## bare TiN (100) substrate, W atom (bonded to O and 4 Cl, and to N of the surface) of intact adsorbed WOCl4, adsorbate coverage of 0.86 per nm²
r2SCAN+rVV10 results
W-O bond distance: 1.79 Å
smallest bonded W–Cl distance: 2.35 Å
longest W-Cl bond distance: 2.56 Å
distance from adsorbate W to the bonded surface N atom: 2.14 Å
height relative to the topmost heavy atom of the surface before adsorption: 2.2 Å